Computed values

Compound	Space group	Theory	Result	experiment
Sr4Rh	Cmmm	r2SCAN+rVV10	number of electrons in occupied 4d states per Rh atom 9.2; DOS-weighted average of E − E$_{F}$ over occupied Rh 4d states -1.66 eV	-
Ba$_{2}$Ag$_{2}$TeSF$_{2}$	P4mm, no. 99	r²SCAN	EFG V$_{zz}$ (Ag) 1.19 ×10²¹ V/m²; quadrupole asymmetry parameter for silver 0.34; EFG V$_{zz}$ (Te) 15.3 ×10²¹ V/m²; quadrupole asymmetry parameter for tellurium 0.00; EFG V$_{zz}$ (S) 0.23 ×10²¹ V/m²; quadrupole asymmetry parameter for sulfur 0.00	-
Ni$_{7}$Pt$_{5}$	C2/m, no. 12	r²SCAN	saturation magnetisation μ_0M_s 0.59 T; spin polarisation P(E$_{F}$) -65 %	-
CeSeS	Immm	r²SCAN	number of electrons in occupied 5d states per Ce atom 1.9; number of electrons in occupied 4f states per Ce atom 1.1; DOS-weighted average of E − E$_{F}$ over occupied Ce 4f states -0.58 eV; number of electrons in occupied 4p states per Se atom 4.3; DOS-weighted average of E − E$_{F}$ over occupied Se 4p states -2.84 eV; number of electrons in occupied 3p states per S atom 4.5	-
lead chlorophosphate	P6$_{3}$/m, no. 176	r2SCAN shifted to the HSE06 gap + spin-orbit coupling	photon energy hν at the 1 per micron onset of direct absorption 4.63 eV; calculated excess of the optical onset over the energy gap 0.46 eV; photon energy hν at the 10 per micron onset of direct absorption 4.92 eV; direct absorption coefficient at 589 nm 0.00 per μm; theoretical maximum power conversion efficiency of a 0.5 μm thick solar cell from direct absorption 0.0 %	-
copper bismuthate	I4/mmm, no. 139	r²SCAN	energy separation to the next valence band of the same spin 0.02 eV	-
BiAu$_{3}$O$_{6}$	C2/m, no. 12	r2SCAN shifted to the HSE06 gap	calculated excess of the optical onset over the energy gap 0.47 eV; photon energy hν at the 10 per micron onset of direct absorption 2.66 eV; direct absorption coefficient at 589 nm 4.3 per μm; theoretical maximum power conversion efficiency of a 0.5 μm thick solar cell from direct absorption 17.8 %	-
holmium tetraboride	P4/mbm, no. 127	r²SCAN	V/N 10.0 Å³ per atom	-
SrMg$_{2}$Cu$_{4}$	I4/mcm, no. 140	r²SCAN	rigidity modulus 18.7 GPa; modulus of elasticity in tension 50.3 GPa; Poisson's coefficient ν 0.34; theoretical density 5.02 g cm⁻³; bulk modulus B 53.6 GPa; universal anisotropic index 0.38	-
Cs$_{2}$RbScCl$_{6}$	Fm-3m, no. 225	r2SCAN+rVV10	formation energy -2.46 eV per atom	-
Fe2TaSi	Cmcm	r²SCAN	ρλ along the worst axis 28.9 ×10⁻¹⁶ Ω m²	-
Y$_{2}$CrS$_{4}$	Pca2$_{1}$, no. 29	r²SCAN	E_above_hull 28 meV atom⁻¹; energy of cohesion 5.31 eV per atom; theoretical density 3.98 g cm⁻³	Y2CrS4 (orthorhombic): density = 4.03 g/cm³ (X-ray density)
Li$_{3}$FeCuH$_{6}$	R-3m, no. 166	HSE06	calculated E$_{g}$ (direct) 3.53 eV; calculated SOC-corrected band gap 3.28 eV	-
iron oxyfluoride	P2$_{1}$/c, no. 14	r2SCAN+U	energy separation to the next valence band of the same spin 0.00 eV	-
rubidium hexaiodostannate	Fm-3m, no. 225	r2SCAN+rVV10	number of electrons in occupied 4p states per Rb atom 6.0; centroid of the occupied Rb 4p PDOS (E$_{VBM}$ = 0) -10.35 eV; number of electrons in occupied 5s states per Sn atom 1.3; centroid of the occupied Sn 5s PDOS (E$_{VBM}$ = 0) -7.57 eV; number of electrons in occupied 5p states per Sn atom 2.1; number of electrons in occupied 5p states per I atom 5.4	-
AlSb$_{3}$Se$_{6}$	P2$_{1}$/m, no. 11	r2SCAN+rVV10	calculated band gap 0.76 eV	-
Mg$_{2}$GeSe$_{4}$	Pnma, no. 62	r²SCAN	C$_{44}$ 24.3 GPa; C$_{55}$ 22.0 GPa; C$_{66}$ 22.8 GPa	-
Cu$_{3}$Mn$_{3}$Se$_{8}$	R-3m, no. 166	r²SCAN	ρλ along the worst axis 23.6 ×10⁻¹⁶ Ω m²; spin polarization of the current 51 %	-
Rb3U2HfTe6	C2/m	r2SCAN+rVV10	total magnetic moment per atom 0.00 μ_B/atom	-
MgMnF$_{4}$	Cm, no. 8	r2SCAN+U	closest Mg–F contact distance 1.98 Å; closest Mn–F contact distance 2.05 Å	-
LiCa$_{2}$Fe$_{2}$N$_{3}$	C2/c, no. 15	r²SCAN	E_above_hull 0.0 meV atom⁻¹; energy of cohesion 4.44 eV per atom; theoretical density 3.67 g cm⁻³	-
Na$_{6}$NiBr$_{6}$Cl$_{2}$	Fm-3m, no. 225	r2SCAN+U+rVV10	V/N 25.2 Å³ per atom	-
PdIr$_{2}$O$_{6}$	P321, no. 150	r²SCAN	total magnetic moment per atom 0.00 μ_B/atom	-
chromium orthovanadate	P2$_{1}$, no. 4	r2SCAN+U shifted to the HSE06 gap	calculated excess of the optical onset over the energy gap 0.16 eV; photon energy hν at the 10 per micron onset of direct absorption 2.43 eV; direct absorption coefficient at 589 nm 0.00 per μm; theoretical maximum power conversion efficiency of a 0.5 μm thick solar cell from direct absorption 17.3 %	-